Calculated properties

amorphous SiO2 surface bearing 4.1 OH groups per nm², reaction O-H* + HfI4 → O-HfI3* + HI at a full inhibitor layer of butylphosphonic acid (bound by BuPO3H2 + OH* → PC4H10O3* + H2O; 3.4 per nm²), less one molecule per cell,, 1.45 nm² supercell, gas pressure 10 Pa by transition-state theory on rev-vdW-DF2//r²SCAN+rVV10 (remark: not checked against measurements; an unconfirmed saddle; one patch of a glass that a learned potential made; the separated products may be too high; the slab has a lower form; with estimated vibrations) -> log10 of the net rate per site in s⁻¹, ignoring competing reactions (150 °C) -3.8, log10 of the net rate per site in s⁻¹, ignoring competing reactions (250 °C) -0.4, log10 of the net rate per site in s⁻¹, ignoring competing reactions (350 °C) 1.8
bare copper(111), reaction [CH3S]* + Ru(EtCp)2 → EtCp* + [CH3S]Ru(EtCp) (Ru(EtCp)2 = bis(ethylcyclopentadienyl)ruthenium) at a full inhibitor layer of methanethiol (bound by MeSH → CH3S* + ½ H2; 6.1 per nm²), less one molecule per cell,, 1.48 nm² supercell, gas pressure 10 Pa by transition-state theory on optB88-vdW//r²SCAN+rVV10 (remark: not checked against measurements; a lower path may exist; from a constrained structure, not a true saddle; the products lie above the transition state; with estimated vibrations) -> log10 of the net rate per site in s⁻¹, ignoring competing reactions (150 °C) -27.8, log10 of the net rate per site in s⁻¹, ignoring competing reactions (250 °C) -21.9, log10 of the net rate per site in s⁻¹, ignoring competing reactions (350 °C) -17.9
bare ruthenium(0001), reaction C3H8ClSi* + H2 → SiMe3Cl + H* at a full inhibitor layer of chlorotrimethylsilane (bound by SiMe3Cl → SiC3H8Cl* + ½ H2; 1.9 per nm²), 1.57 nm² supercell, gas pressure 10 Pa by transition-state theory on optB88-vdW//r²SCAN+rVV10 (remark: r2SCAN+rVV10 missed its lab check on layers' densities and losses; a barrierless path may exist; a higher saddle may lie on the way; some of the layer's molecules broke further as it was packed; the loss may only thin the layer; the reference surface relaxed to a lower form; the surface rearranged as it relaxed) -> log10 of the net rate per site in s⁻¹, ignoring competing reactions (150 °C) -1.1, log10 of the net rate per site in s⁻¹, ignoring competing reactions (250 °C) -0.2, log10 of the net rate per site in s⁻¹, ignoring competing reactions (350 °C) 0.3, log10 of the net rate per site in s⁻¹, ignoring competing reactions (450 °C) 0.8
amorphous Si3N4 with 4.3 NH2 and 4.3 NH per nm², reaction N-H* + Hf(MeCp)2Me(OMe) → N-Hf(MeCp)2Me* + MeOH (Hf(MeCp)2Me(OMe) = methoxo(methyl)bis(methylcyclopentadienyl)hafnium) at a full inhibitor layer of acetylacetone (enol) (bound by Hacac + NH2* → C5H7O2* + NH3; 3.4 per nm²), less one molecule per cell,, 1.16 nm² cell, gas at 10 Pa by transition-state theory on optB88-vdW//r²SCAN+rVV10 (remark: not checked against measurements; a higher saddle may lie on the way; a spectator ligand has slipped on or left its metal; its edge-sharing tetrahedra may be unusually reactive; one patch of a glass that a learned potential made; the slab has a lower form; with estimated vibrations) -> log10 of the net rate per site in s⁻¹, ignoring competing reactions (150 °C) -31.3, log10 of the net rate per site in s⁻¹, ignoring competing reactions (250 °C) -26.3, log10 of the net rate per site in s⁻¹, ignoring competing reactions (350 °C) -22.8
amorphous TiO2 surface bearing 4.1 OH groups per nm², reaction O-H* + HfCl4 → O-HfCl3* + HCl at a full inhibitor layer of pyridine (bound by pyridine + H* → C5H6N*; 1.4 per nm²), less one molecule per cell,, 1.46 nm² supercell, gas pressure 10 Pa by transition-state theory on rev-vdW-DF2//r²SCAN+rVV10 (remark: not checked against measurements; one patch of a glass that a learned potential made; with estimated vibrations) -> log10 of the net rate per site in s⁻¹, ignoring competing reactions (150 °C) -2.2, log10 of the net rate per site in s⁻¹, ignoring competing reactions (250 °C) 0.7, log10 of the net rate per site in s⁻¹, ignoring competing reactions (350 °C) 2.7
amorphous HfO2 surface bearing 6.7 OH groups per nm², reaction O-H* + HfCp2Cl2 → O-Hf(C5H5)Cl2* + CpH (HfCp2Cl2 = dichlorobis(cyclopentadienyl)hafnium) at a full inhibitor layer of bis(dimethylamino)dimethylsilane (bound by SiMe2(NMe2)2 + H* → SiC4H12N* + C2H7N; 1.7 per nm²), 1.19 nm² supercell, gas pressure 10 Pa by transition-state theory on rev-vdW-DF2//r²SCAN+rVV10 (remark: not checked against measurements; from a constrained structure, not a true saddle; includes a rearrangement of the surface; one patch of a glass that a learned potential made; with estimated vibrations) -> log10 of the net rate per site in s⁻¹, ignoring competing reactions (150 °C) -26.7, log10 of the net rate per site in s⁻¹, ignoring competing reactions (250 °C) -22.0, log10 of the net rate per site in s⁻¹, ignoring competing reactions (350 °C) -18.8
bare molybdenum(110), reaction AlEt3 → AlEt2* + Et* (AlEt3 = triethylaluminium) at a full inhibitor layer of butanethiol (bound by BuSH → C4H9S* + ½ H2; 5.9 per nm²), less one molecule per cell,, 1.54 nm² supercell, gas pressure 10 Pa by transition-state theory on r²SCAN+rVV10 (remark: not checked against measurements; from a constrained structure, not a true saddle; the inhibitors move aside, over an unknown barrier; the top may be a constrained point on the way into the layer; with estimated vibrations) -> log10 of the net rate per site in s⁻¹, ignoring competing reactions (150 °C) -33.4, log10 of the net rate per site in s⁻¹, ignoring competing reactions (250 °C) -27.5, log10 of the net rate per site in s⁻¹, ignoring competing reactions (350 °C) -23.5
hydroxylated m-ZrO2(-111) slab carrying 4.5 bridging OH per nm², reaction O-H* + RuCpEt(CO)2 → O-Ru(C5H5)(CO)2* + C2H6 (RuCpEt(CO)2 = dicarbonyl(cyclopentadienyl)(ethyl)ruthenium), 1.33 nm² supercell, gas pressure 10 Pa by transition-state theory on ωB97M-V//r²SCAN+rVV10 (remark: r2SCAN+rVV10 missed its lab check on sticking probabilities; the saddle may be that of another motion; with estimated vibrations) -> log10 of the net rate per site in s⁻¹, ignoring competing reactions (150 °C) -11.1, log10 of the net rate per site in s⁻¹, ignoring competing reactions (250 °C) -9.2, log10 of the net rate per site in s⁻¹, ignoring competing reactions (350 °C) -7.8, log10 of the net rate per site in s⁻¹, ignoring competing reactions (450 °C) -6.8
bare Co(0001), reaction CoCp2 → C10H9Co* + H* (by C-H scission; CoCp2 = bis(cyclopentadienyl)cobalt) at a full inhibitor layer of acetylacetone (enol) (bound by Hacac → C5H7O2* + ½ H2; 2.7 per nm²), 1.47 nm² cell, gas at 10 Pa by transition-state theory on optB88-vdW//r²SCAN+rVV10 (remark: not checked against measurements; its electronic state is in doubt; the inhibitors move aside, over an unknown barrier; with estimated vibrations) -> log10 of the net rate per site in s⁻¹, ignoring competing reactions (150 °C) -21.6, log10 of the net rate per site in s⁻¹, ignoring competing reactions (250 °C) -17.7, log10 of the net rate per site in s⁻¹, ignoring competing reactions (350 °C) -15.1
amorphous Al2O3 surface bearing 7.2 OH groups per nm², reaction WF6 → WF5* + F* at a full inhibitor layer of bis(dimethylamino)dimethylsilane (bound by SiMe2(NMe2)2 + H* → SiC4H12N* + C2H7N; 1.8 per nm²), less one molecule per cell,, 1.11 nm² supercell, gas pressure 10 Pa by transition-state theory on r²SCAN+rVV10 (remark: not checked against measurements; from a constrained structure, not a true saddle; one patch of a glass that a learned potential made; other bonds change too; the product can fall back, so it assumes a further step that takes 1 s; the slab has a lower form; the top may be a constrained point on the way into the layer; with estimated vibrations) -> log10 of the net rate per site in s⁻¹, ignoring competing reactions (250 °C) 1.5, log10 of the net rate per site in s⁻¹, ignoring competing reactions (400 °C) 0.7, log10 of the net rate per site in s⁻¹, ignoring competing reactions (550 °C) -1.6
Cu2O(100) slab with 5.6 bridge-bonded OH per nm² (native Cu oxide model), reaction C4H9S* + H2 → BuSH + H* at a full inhibitor layer of butanethiol (bound by BuSH + OH* → C4H9S* + H2O; 5.6 per nm²), 1.43 nm² supercell, gas pressure 10 Pa by transition-state theory on rev-vdW-DF2//r²SCAN+rVV10 (remark: r2SCAN+rVV10 missed its lab check on layers' densities and losses; a higher saddle may lie on the way) -> log10 of the net rate per site in s⁻¹, ignoring competing reactions (150 °C) -17.3, log10 of the net rate per site in s⁻¹, ignoring competing reactions (250 °C) -13.4, log10 of the net rate per site in s⁻¹, ignoring competing reactions (350 °C) -10.7, log10 of the net rate per site in s⁻¹, ignoring competing reactions (450 °C) -8.8
buckled-dimer p(2×2) phase of the clean Si0.5Ge0.5 (100) face, reaction GeCl4 → GeCl3* + Cl*, 1.22 nm² supercell, gas pressure 10 Pa by transition-state theory on rev-vdW-DF2//r²SCAN+rVV10 (remark: this method missed its lab check on sticking probabilities; a lower path may exist; one random arrangement of the alloy) -> log10 of the net rate per site in s⁻¹, ignoring competing reactions (150 °C) 2.7, log10 of the net rate per site in s⁻¹, ignoring competing reactions (250 °C) 2.3, log10 of the net rate per site in s⁻¹, ignoring competing reactions (350 °C) 2.0, log10 of the net rate per site in s⁻¹, ignoring competing reactions (450 °C) 1.8
Ge(100)-(2×1):H with one H per dimer atom, reaction Ge-H* + SiH2Cl2 → Ge-Cl* + SiH3Cl, 1.28 nm² supercell, gas pressure 10 Pa by transition-state theory on optB88-vdW//r²SCAN+rVV10 (remark: r2SCAN+rVV10 missed its lab check on sticking probabilities) -> log10 of the net rate per site in s⁻¹, ignoring competing reactions (150 °C) -9.6, log10 of the net rate per site in s⁻¹, ignoring competing reactions (250 °C) -7.6, log10 of the net rate per site in s⁻¹, ignoring competing reactions (350 °C) -6.3, log10 of the net rate per site in s⁻¹, ignoring competing reactions (450 °C) -5.3
amorphous RuO2 film on Ru(0001) bearing 3.8 OH/nm² (model of the native oxide on Ru), reaction O-H* + HfCl4 → O-HfCl3* + HCl at a full inhibitor layer of acetic acid (bound by AcOH + OH* → C2H3O2* + H2O; 3.8 per nm²), less one molecule per cell,, 1.57 nm² supercell, gas pressure 10 Pa by transition-state theory on r²SCAN+rVV10 (remark: not checked against measurements; from a constrained structure, not a true saddle; one patch of a glass that a learned potential made; other bonds change too; the reference layer relaxed to a lower form; the true top may be higher; with estimated vibrations) -> log10 of the net rate per site in s⁻¹, ignoring competing reactions (150 °C) 4.0, log10 of the net rate per site in s⁻¹, ignoring competing reactions (250 °C) 4.1, log10 of the net rate per site in s⁻¹, ignoring competing reactions (350 °C) 4.1
amorphous WO3 with 4.1 OH per nm² (a model of tungsten's native oxide), reaction O-H* + MoO2Cl2 → O-MoO2Cl* + HCl at a full inhibitor layer of bis(dimethylamino)dimethylsilane (bound by SiMe2(NMe2)2 + 2 H* → SiC4H13N* + C2H7N; 2.0 per nm²), less one molecule per cell,, 1.46 nm² cell, gas at 10 Pa by transition-state theory on optB88-vdW//r²SCAN+rVV10 (remark: not checked against measurements; from a constrained structure, not a true saddle; one patch of a glass that a learned potential made; with estimated vibrations) -> log10 of the net rate per site in s⁻¹, ignoring competing reactions (250 °C) 4.2, log10 of the net rate per site in s⁻¹, ignoring competing reactions (400 °C) 4.1, log10 of the net rate per site in s⁻¹, ignoring competing reactions (550 °C) 4.0
bare tungsten(110), reaction HfCp(NMe2)3 → Hf(C5H5)(NMe2)2* + NMe2* (HfCp(NMe2)3 = (cyclopentadienyl)tris(dimethylamido)hafnium) at a full inhibitor layer of trimethoxy(propyl)silane (bound by Si(nPr)(OMe)3 → SiC5H13O2* + CH2O* + ½ H2; 2.0 per nm²), 1.48 nm² supercell, gas pressure 10 Pa by transition-state theory on rev-vdW-DF2//r²SCAN+rVV10 (remark: not checked against measurements; from a constrained structure, not a true saddle; the final products' energy is unknown; the inhibitors move aside, over an unknown barrier; with estimated vibrations) -> log10 of the net rate per site in s⁻¹, ignoring competing reactions (150 °C) -46.9, log10 of the net rate per site in s⁻¹, ignoring competing reactions (250 °C) -39.3, log10 of the net rate per site in s⁻¹, ignoring competing reactions (350 °C) -34.1